Computed values

Substitutional F on the N site in YAl3N4 (Cm) (atomically ordered alloy, substitution at the 2a Wyckoff site, 4 neighbouring Al atoms, average site–Al distance 2.02 Å) was studied in HSE06 (remark: this charge state isn't settled), where its F–Al nearest-neighbour bond length for charge +2 equals 1.95 Å, its off-centre displacement of the F atom at charge +2 equals 0.48 Å, its F–Al nearest-neighbour bond length for charge 0 equals 1.95 Å and its off-centre displacement of the F atom at charge 0 equals 1.10 Å.